When AgHgLi6 [P4/mmm] is calculated with SevenNet-l3i5 (machine-learned potential), the excess enthalpy over a mechanical mixture of Fm-3m HgLi3 and Fm-3m AgLi3 is 6.532 meV/atom.